Calculated properties

A neutral Hg_Cd center (site 3 of 4) in Cd4Hg3ZnS8 (space group Pm) (32-atom supercell, referenced to the pure elements) was studied in PBEsol, where its ΔEf equals 0.9 eV. Within PBEsol, a neutral Ga-on-Sb antisite in Au7GaSn2Sb2 (space group I4/mmm) (24-atom cell, from the pure elements) is found to have a ΔEf of 0.0 eV. A neutral Sn vacancy in In5Sn2 (space group C2/m) (28-atom cell, In-rich) was studied in optB88-vdW (remark: doubtful: it includes the strain energy of another functional's geometry), where its ΔEf equals 0.1 eV. A neutral V_Mo center in Ta3W4Mo2 (space group P-3m1) (36-atom supercell, referenced to the pure elements) was studied in r2SCAN+rVV10+SOC (remark: doubtful: it includes the strain energy of another functional's geometry), where its ΔEf equals 5.5 eV. Within r2SCAN+rVV10, a neutral O_i center in NiO2F (space group C222_1) (32-atom supercell, referenced to the pure elements) (remark: doubtful: it includes the strain energy of another functional's geometry) is found to have a ΔEf of -1.1 eV. A neutral V_Ni center (site 1 of 2) in WCoNi2 (space group I-4m2) (32-atom supercell, referenced to the pure elements) was studied in r2SCAN, where its ΔEf equals 1.7 eV. Within r2SCAN-L, a neutral Y vacancy (site 1 of 2) in Y2Sc3InN6 (space group Pmm2) (24-atom cell, from the pure elements) (remark: doubtful: it includes the strain energy of another functional's geometry) is found to have a ΔEf of 9.1 eV. A neutral V_Al center (next to 5 Al, 8 Fe and 1 Ta) in TaFe4Al3 (space group P4/mmm) (32-atom supercell, referenced to the pure elements) was studied in PBEsol (remark: doubtful: the cells may be in different spin or electronic states, so their differences needn't come from the stated change), where its ΔEf equals 3.7 eV. Within PET-MAD-S 1.6 (machine-learned potential), a neutral Ru_Ir center in Ru5Ir (space group P-62m) (36-atom simulation cell, Ir-rich chemical potentials) is found to have a ΔEf of 0.3 eV. Within SevenNet-0 (machine-learned potential), a neutral Ni_Fe center (next to 4 Fe and 8 Ni) in CrFe5Ni6 (space group C2/m) (24-atom supercell, referenced to the pure elements) is found to have a ΔEf of 0.0 eV. Within PBEsol, a neutral Ni-on-Ag antisite (site 7 of 8) in NiAg8In5 (space group Pm) (28-atom cell, from the pure elements) is found to have a ΔEf of 0.3 eV. Within PET-OMat-S (machine-learned potential), a neutral Al_As center (next to 3 Al and 1 In) in InAl3As3Sb (space group Amm2) (32-atom supercell, referenced to the pure elements) is found to have a ΔEf of 2.8 eV. A neutral V_Al center in CrFe2Al (space group P4/mmm) (32-atom supercell, referenced to the pure elements) was studied in BEEF-vdW (remark: doubtful: it includes the strain energy of another functional's geometry), where its ΔEf equals 3.1 eV. A neutral V_Al center in Ga2AlN2P (space group P6_3mc) (36-atom supercell, referenced to the pure elements) was studied in PBEsol, where its ΔEf equals 4.7 eV. Within MS0, a neutral V_Pd center in PdPtGe (space group P31m) (27-atom supercell, referenced to the pure elements) (remark: doubtful: it includes the strain energy of another functional's geometry) is found to have a ΔEf of 1.0 eV. Within SevenNet-0 (machine-learned potential), a neutral Ga_Rh center in Sc4RhZnGa2 (space group R-3m) (32-atom supercell, referenced to the pure elements) is found to have a ΔEf of 0.7 eV.